DFT results

crystal  space group  case  functional  result
Ba2OTe  #166  -  DFT-PBEsol  mean electron effective mass 0.41 electron masses
hcp tantalum metal  -  -  AM05  density of states within about 0.2 eV of the Fermi level 1.218 states/eV per atom
AuPdSn2  #164  constrained to the AuCuSn2 lattice  AM05  density of states within about 0.2 eV of the Fermi level 0.468 states/eV per atom; mean Fermi velocity 8.057 10⁵ m/s
Ba2ZrTiO6  #25  uniaxial ε_[001] = +1.5%, ε⊥ = 0  WC  mean electron effective mass 0.68 electron masses